HgAs₂O₆ (P3̄1m), +0.75% (0001) biaxial strain / PBEsol / perpendicular strain ε⊥ along the (0001) normal: -0.742 %
RbFeCl₃ (P6₃/mmc), +1% (0001) biaxial strain / r²SCAN / perpendicular strain ε⊥ along the (0001) normal: -0.391 %